We ran HSE06-D3(BJ)//r2SCAN+rVV10 on trimethylgallium adsorbed on a full inhibitor layer of butanethiol (bound by BuSH + OH* → C4H9S* + H2O; 3.3 per nm²), less one molecule per cell, on amorphous HfO₂ surface with an OH density of 6.7 nm⁻² (1.19 nm² periodic slab model) (remark: not checked against measurements; one patch of a glass that a learned potential made) and found that its E_ads of the molecule (negative = bound) is -1.06 eV.

When the reaction [C4H9S]* + Ru(EtCp)(dmpd) → dmpd* + [C4H9S]Ru(EtCp) (Ru(EtCp)(dmpd) = (2,4-dimethylpentadienyl)(ethylcyclopentadienyl)ruthenium) at a full inhibitor layer of butanethiol (bound by BuSH → C4H9S* + ½ H2; 6.1 per nm²), less one molecule per cell, on clean Cu(111) (cell footprint 1.48 nm², gas pressure set to 10 Pa) is calculated with transition-state theory on r2SCAN+rVV10 (remark: not checked against measurements; an inhibitor lifts off the surface, over an unknown barrier; from a constrained structure, not a true saddle; its electronic state is in doubt; the final products' energy is unknown; with estimated vibrations), the base-10 logarithm of the per-site net rate in s⁻¹ at 150 °C, assuming no competing reactions is -53.7, the base-10 logarithm of the per-site net rate in s⁻¹ at 250 °C, assuming no competing reactions is -43.6 and the base-10 logarithm of the per-site net rate in s⁻¹ at 350 °C, assuming no competing reactions is -36.7.

When (1,3-cyclohexadiene)(methylcyclopentadienyl)iridium adsorbed on a full inhibitor layer of (dimethylamino)trimethylsilane (bound by SiMe3(NMe2) + H* → SiC3H9* + C2H7N; 2.8 per nm²), less one molecule per cell, on amorphous SiO₂ surface with an OH density of 4.1 nm⁻² (1.45 nm² periodic slab model) is calculated with r2SCAN+rVV10 (remark: one patch of a glass that a learned potential made; the slab has a lower form), the smallest adsorbate–inhibitor H–H separation is 2.19 Å, the vertical position of the precursor's Ir atom relative to the topmost non-hydrogen atom of the unperturbed layer, positive above is 1.0 Å and the net molecular charge in the adsorbed state (Bader partitioning) is 0.01 e.

When the reaction Co(C5H5)* + H2 → CoH(C5H5)* + H* (with that H on an atom that held the fragment) on TiN(111), with a full layer of O in the places of the next N, and H on one O in three, carrying the product of O-H* + CoCp2 → O-Co(C5H5)* + CpH (cell footprint 0.93 nm², gas pressure set to 10 Pa) is calculated with transition-state theory on rev-vdW-DF2//r2SCAN+rVV10 (remark: not checked against measurements; the precursor's own reaction is doubtful; the reference surface isn't in its lowest form; with estimated vibrations), the log10(k/s⁻¹) from the adsorbed state at 250 °C is 4.2.

We ran transition-state theory on optB88-vdW//r2SCAN+rVV10 on the reaction Ru(acac)3 → C15H20O6Ru* + H* (by C-H scission; Ru(acac)3 = tris(acetylacetonato)ruthenium) at a full inhibitor layer of aniline (bound by aniline → C6H6N* + ½ H2; 1.9 per nm²) on clean Ru(0001) (cell footprint 1.57 nm², gas pressure set to 10 Pa) (remark: not checked against measurements; from a constrained structure, not a true saddle; the top may be a constrained point on the way into the layer; with estimated vibrations) and found that its log10(k/s⁻¹) from the adsorbed state at 250 °C is 6.3, its log10(k_rev/s⁻¹) at 250 °C is 6.3 and its log10 of the reactive sticking coefficient at 250 °C is -2.2.

When the reaction HfCp(NMe2)3 → Hf(C5H5)(NMe2)2* + NMe2* (HfCp(NMe2)3 = (cyclopentadienyl)tris(dimethylamido)hafnium) at a full inhibitor layer of hexanethiol (bound by HexSH → C6H13S* + ½ H2; 6.1 per nm²) on clean W(110) (cell footprint 1.48 nm², gas pressure set to 10 Pa) is calculated with transition-state theory on r2SCAN+rVV10 (remark: not checked against measurements; a structure isn't fully relaxed; a surface atom is drawn up, over an unknown barrier; from a constrained structure, not a true saddle; with estimated vibrations), the log10(k/s⁻¹) from the adsorbed state at 250 °C is -97.7.